diamond cubic Si, nearest-neighbor Li_i–V_Si pair, M_tot = 2 μ_B at q = -1, M_tot = 1 μ_B at q = -2
functional: HISS
remark: the spin is unsure; such values missed their lab check
relaxation energy in charge state -1, from the equilibrium geometry of charge state -2: 0.20 eV
Huang–Rhys factor in charge state -1, starting from the geometry of charge state -2: 8.5
ħΩ (charge -1, -1/-2 configuration coordinate): 24 meV
relaxation energy in charge state -2, from the equilibrium geometry of charge state -1: 0.20 eV
Huang–Rhys factor in charge state -2, starting from the geometry of charge state -1: 8.0
ħΩ (charge -2, -1/-2 configuration coordinate): 25 meV

gaseous Te(SiMe3)F⁻, doublet, rearranged, anion of: fluoro(trimethylsilyl)tellurium
functional: ωB97X-D3(BJ)
Hirshfeld charge q(Te): -0.33 e
Hirshfeld charge q(F): -0.29 e
Hirshfeld spin population ρ_spin(Te): 0.92
Hirshfeld spin population ρ_spin(F): 0.02

oxygen vacancy in amorphous In–Ga–Zn–O (In:Ga:Zn = 4:1:1), number of atoms: 174, sample index: 3
functional: DFT-HSE06
remark: a learned potential made the glass; not checked against measurements; the RPA puts such levels lower in energy
E_C − ε(+2/0) with each charge state at its lowest-energy site: -0.31 eV

a-Al2O3 (7.2 OH/nm²), reaction O-H* + butanal → O-(butanal·H)*, 1.11 nm² supercell
functional: r2SCAN+rVV10
remark: one patch of a glass that a learned potential made; other bonds change too; the slab has a lower form
d_TS(H–O) of the bond formed in the reaction: 1.28 Å
d_TS(C–O) of the bond formed in the reaction: 1.67 Å
O–H separation at the saddle point for the bond that breaks: 1.16 Å
minimum possible magnitude of the transition state's imaginary frequency: 560 cm^-1

Ge1 Pd1 Y1 (#44), r2SCAN-relaxed structure, a < c < b
functional: r2SCAN+SOC + Boltzmann transport with a constant relaxation time
remark: the same calculation in r2SCAN missed its lab check on Hall coefficients for a constant mean free path; so anisotropic that a polycrystal's value can lie far from the mean
ordinary R_H (B ∥ a, B → 0, 295 K): 5.78 ×10⁻¹⁰ m³/C
low-field ordinary Hall constant at 295 K for a field applied along the b direction (positive if hole-like): 14.5 ×10⁻¹⁰ m³/C
R_H (ordinary, B → 0, B ∥ c, T = 295 K, negative if electron-like): 10.7 ×10⁻¹⁰ m³/C
direction-averaged ordinary low-field Hall coefficient R_H at 295 K (negative for electrons): 10.3 ×10⁻¹⁰ m³/C

Pca2₁ Hf0.5Zr0.5O2 with 12.5% Ti on the cation sites, fully relaxed (zero stress), one Hf14Zr14Ti4O64 SQS realization, single ferroelectric domain, Voigt axes 1 ∥ long lattice vector and 3 ∥ P counted from fluorite
functional: DFT-PBEsol
remark: not checked against measurements; uncertain, as one strain is very soft
piezoelectric charge constant d31: -9.6 pm/V
piezoelectric charge constant d32: -2.8 pm/V
piezoelectric charge constant d15: -7.6 pm/V
piezoelectric charge constant d24: 9.1 pm/V

pristine Rh(111), surface Rh atom (bonded to 9 Rh, and to Si of the adsorbate; level with the adsorbate-free surface's top heavy atom; one of 2 alike) beside reacted Si2Cl6 (split into 2 × Cl2Si (on Rh) and 2 × Cl (on Rh)), adsorbed at an areal density of 1.01/nm²
functional: r2SCAN ΔSCF on r2SCAN+rVV10 geometries
remark: its lab check passed, but had no case like this; other products may be lower
rhodium 3d5/2 electron binding energy below the Fermi level after calibration against a single experimental peak: 307.04 eV
Rh 3d5/2 CLS relative to the substrate component: -0.18 eV
initial-state component of the Rh 3d5/2 binding energy shift with respect to the substrate line: -0.46 eV
screening component of the substrate-referenced rhodium 3d5/2 binding-energy shift: 0.28 eV

amorphous In2O3, O atom (bonded to 4 In; 3.55 Å from the defect) at interstitial H (charge -1; as a hydroxyl; nearest metals In at 2.6 Å, In at 2.6 Å, In at 2.8 Å, In at 2.9 Å and In at 3.0 Å)
functional: DFT-r2SCAN
remark: such values missed their lab check; a learned potential made the glass; it may ionize in a larger cell; metals trap two of the electrons, and in HSE06 such forms are almost never as stable as charge +1; includes a lasting rearrangement of the glass
¹⁷O quadrupolar coupling constant C_Q: -3.14 MHz
EFG tensor asymmetry: 0.77